* Ga1 Hf1 Ni1 (P-62m, hexagonal), under uniaxial strain of +3% in the [0001] direction: SCAN mean density of states in a window of roughly ±0.2 eV centred on E_F 0.383 states/eV per atom
* Nb2Rh3 (Immm): GGA-PBEsol mean density of states in a window of roughly ±0.2 eV centred on E_F 0.899 states/eV per atom
* Cr1 P4 V3 (Pm, monoclinic), (001) plane strained biaxially by +1%: HSE06 hybrid DFT mean density of states in a window of roughly ±0.2 eV centred on E_F 0.404 states/eV per atom, ΔE vs. the undeformed cell 2.226 meV per atom, mean in-plane normal stress in the tension-positive convention 2.707 GPa
* rock-salt scandium nitride (Fm-3m, cubic): DFT-LDA mean density of states in a window of roughly ±0.2 eV centred on E_F 0.035 states/eV per atom
* titanium (Ti) (P6/mmm, hexagonal), +2.4% shear deformation between [11-20] and [1-100]: r2SCAN+rVV10 mean density of states in a window of roughly ±0.2 eV centred on E_F 0.837 states/eV per atom, avg. Fermi velocity v_F 2.172 10⁵ m/s
* HgInAs (C2/m): TM mean density of states in a window of roughly ±0.2 eV centred on E_F 0.356 states/eV per atom
* Rh5Zn4Al (P4/mmm): SCAN+rVV10 mean density of states in a window of roughly ±0.2 eV centred on E_F 0.447 states/eV per atom
* Rh4NiAl5 (P4/mmm), on the lattice of Co4NiAl5: HSE06 hybrid DFT mean density of states in a window of roughly ±0.2 eV centred on E_F 0.223 states/eV per atom
* C1 In1 Ni2 Ru1 (P4/mmm, tetragonal): AM05 mean density of states in a window of roughly ±0.2 eV centred on E_F 0.512 states/eV per atom
* NiAs-type IrSn (P6_3/mmc, hexagonal), (11-20) plane strained biaxially by +0.75%: HSE06 hybrid DFT mean density of states in a window of roughly ±0.2 eV centred on E_F 0.285 states/eV per atom, avg. Fermi velocity v_F 10.29 10⁵ m/s, ΔE vs. the undeformed cell 1.261 meV per atom, mean in-plane normal stress in the tension-positive convention 1.487 GPa
* Ir2 Ni1 Se4 (C2/m, monoclinic): GGA-PBEsol mean density of states in a window of roughly ±0.2 eV centred on E_F 0.712 states/eV per atom
* PtMo2Se2Te4 (P-6m2), -1% biaxial strain in the (0001) plane: r2SCAN+rVV10 mean density of states in a window of roughly ±0.2 eV centred on E_F 0.359 states/eV per atom, ΔE vs. the undeformed cell 2.140 meV per atom, mean in-plane normal stress in the tension-positive convention -1.317 GPa
* C3 Ti2 V2 (R3m, rhombohedral): LAK (remark: doubtful: the average over energy may be far from the value at the Fermi level itself, and can even change the other way) mean density of states in a window of roughly ±0.2 eV centred on E_F 0.383 states/eV per atom
* As1 B3 N2 (Fmm2, orthorhombic), cell parameters taken from B3N2P: SOGGA mean density of states in a window of roughly ±0.2 eV centred on E_F 0.136 states/eV per atom
* Co1 Ni1 Si2 W2 (R-3m, rhombohedral): r2SCAN meta-GGA mean density of states in a window of roughly ±0.2 eV centred on E_F 0.685 states/eV per atom
* Mo1 Pd3 (R-3m, rhombohedral): GGA-PBEsol mean density of states in a window of roughly ±0.2 eV centred on E_F 1.055 states/eV per atom, avg. Fermi velocity v_F 3.744 10⁵ m/s, modulus of rigidity (Hill average) 66.17 GPa, E_VRH 180.7 GPa, elastic tensor component C11 326.2 GPa, elastic tensor component C12 219.0 GPa
* Hf2FeSi (Cmcm): r2SCAN meta-GGA mean density of states in a window of roughly ±0.2 eV centred on E_F 0.409 states/eV per atom, spin polarisation near the Fermi level 11.33 %, largest single-site spin moment (m_max) 1.218 μB
* As2 Ga3 N2 Sb1 (Cm, monoclinic), under 3 GPa: rSCAN mean density of states in a window of roughly ±0.2 eV centred on E_F 0.194 states/eV per atom
* Co3 In3 Ni2 (P-62m, hexagonal), cell parameters taken from Pd2Co3In3: r2SCAN meta-GGA mean density of states in a window of roughly ±0.2 eV centred on E_F 0.578 states/eV per atom, spin polarisation near the Fermi level -28.19 %, largest single-site spin moment (m_max) 1.802 μB
* Bi2 S1 Sb1 (R-3m, rhombohedral): GGA-PBEsol (remark: doubtful) mean density of states in a window of roughly ±0.2 eV centred on E_F 0.546 states/eV per atom, avg. Fermi velocity v_F 9.102 10⁵ m/s
* Hf2 Rh1 (I4/mmm, tetragonal): GGA-PBEsol mean density of states in a window of roughly ±0.2 eV centred on E_F 0.733 states/eV per atom, avg. Fermi velocity v_F 3.660 10⁵ m/s
* Ti2AlC MAX phase (P6_3/mmc, hexagonal): DFT-LDA mean density of states in a window of roughly ±0.2 eV centred on E_F 0.328 states/eV per atom
* Bi1 Cu2 In2 Sb1 (P-4m2, tetragonal): optB88-vdW (remark: doubtful: the k-mesh, or the interpolation on it, may be too coarse) mean density of states in a window of roughly ±0.2 eV centred on E_F 0.527 states/eV per atom
* Ni1 Pd1 Si4 Ti2 (Pm, monoclinic), under uniaxial strain of -2.4% in the [010] direction: r2SCAN+rVV10 mean density of states in a window of roughly ±0.2 eV centred on E_F 0.362 states/eV per atom, ΔE vs. the undeformed cell 3.196 meV per atom, axial stress under uniaxial loading (tensile positive) -1.940 GPa